Computed values

OFR2 run on MgInVO4 (space group Imma), lead substitutional on indium (Pb_In), 1 out of 4 (remark: doubtful: it includes the strain energy of another functional's geometry) finished: ΔE_sub = 1.98 eV
r2SCAN meta-GGA run on MoCrAsP3 (space group Cm) finished: formation energy per atom = -0.32 eV atom⁻¹
HSE06 hybrid DFT run on CdSiSb2, (110) film, about 9 Å thick (on the ordered crystal's own axes), with P for the outermost Sb finished: VBM depth below vacuum = 5.25 eV
r2SCAN meta-GGA run on LaYPd6 (space group P4/mmm), tantalum substitutional on yttrium (Ta_Y), 1 out of 4 finished: mean density of states in a window of roughly ±0.4 eV centred on EF = 0.247 states/eV per atom
r2SCAN+SOC run on Ag4GeSb3Te8 (space group R-3m), neutral silver vacancy (V_Ag) (site 2 of 2), 32-atom supercell, elemental reference states (remark: doubtful: it includes the strain energy of another functional's geometry) finished: E_form = -0.06 eV
r2SCAN meta-GGA run on VWGeSi3 (space group Amm2), (0 1 0) face, 4.5 Å slab finished: work function φ = 4.55 eV
r2SCAN meta-GGA run on CsKPdH4 (space group I-4m2), barium substitutional on cesium (Ba_Cs), 1 out of 4 (remark: doubtful) finished: total spin magnetic moment of the cell = 0.140 μB, maximum atom-resolved spin moment = 0.008 μB
r2SCAN+D3(BJ) run on La4In2O (space group I4/mmm), (1 0 0) face, 12.2 Å slab finished: theoretical electronic band gap = 0.00 eV
r2SCAN meta-GGA run on Co3In7 (space group Im-3m), neutral In vacancy (7-fold site), 40-atom cell finished: mean outward displacement of first-shell atoms from the defect site = -0.262 Å, largest host-atom relaxation distance = 0.777 Å
PET-OMat-S (machine-learned potential) run on Hf6PtAl2 (space group P-62m), neutral hafnium vacancy (V_Hf) (12-fold site), 27-atom supercell, elemental reference states finished: E_form = 2.31 eV
PET-OMAD-S (machine-learned potential) run on HfMoSi (space group P-62m) (remark: without LO-TO splitting) finished: highest-frequency Γ mode without LO–TO splitting = 412 cm^-1
DFT (PBEsol) run on cubic yttrium(III) oxide (space group Ia-3) finished: a = 10.54 Å; vs experimental value: a = 10.6 Å (bixbyite, phase in directionally solidified NiO-Y2O3 eutectic, X-ray diffraction)
DFT (PBEsol) run on Sc2MnS4 (space group C2/m), arsenic substitutional on sulfur (As_S) (4-fold site), 1 out of 16 finished: ΔE_sub = 2.43 eV
DFT (PBEsol) run on SnGe (space group Pmma), (0 0 1) face, slab thickness 18.5 Å, H-passivated finished: work function φ = 4.43 eV
HSE06 hybrid DFT run on LaTaN2O (space group Pmc2_1) finished: theoretical electronic band gap = 2.08 eV; vs experimental value: LaTaN2O (perovskite): optical gap 2.0 eV (powder, from absorption onset wavelength, diffuse reflectance)
HSE12s run on PdNi5 (space group P-62m), (10-10) surface, 3.8 Å film (remark: doubtful: it includes the strain energy of another functional's geometry) finished: surface energy = 1.33 J/m^2